At the r2SCAN meta-GGA level, NbRhPt4 [C2/m] shows an incompressibility of 272 GPa.
According to r2SCAN meta-GGA, monoclinic Hf₂FeGe [P2₁/m] has an incompressibility of 138 GPa.
At the r2SCAN shifted to the HSE06 gap level, Bi2Ga2Al2O9 [Pbam] shows a direct absorption onset at α = 1 μm⁻¹ of 4.50 eV, a calculated optical absorption onset relative to E_g of 0.45 eV, a direct absorption onset at α = 10 μm⁻¹ of 4.97 eV, a direct absorption coefficient at 589 nm of 0.00 per μm and a η_max of an ideal 0.5 μm thick solar cell (direct transitions only) of 0.0 %.
According to r2SCAN meta-GGA, tetragonal MgRh₄Zn₂Si [P4/mmm] has an unscreened plasma frequency of 5.69 eV, an RMS Fermi velocity of 7.76 ×10⁵ m/s, a ρ·λ of 12.3 ×10⁻¹⁶ Ω m², a minimum plasma frequency of 5.25 eV, a Drude plasma energy (maximum over directions) of 5.90 eV and a resistivity scaling figure of merit ρλ for the best axis of 11.4 ×10⁻¹⁶ Ω m².